First-principles data

Compound & Space group & Functional & Real dielectric function ε$_{1}$(633 nm) & Imaginary relative permittivity (2nk) at 633 nm \\
\hline
Zn$_{3}$Cu$_{3}$Ni$_{5}$ & P1, No. 1 & r2SCAN & -7.2 & 18 \\
InAu$_{2}$Ba$_{2}$ & P4/mbm, No. 127 & r2SCAN & -1.1 & 9.2 \\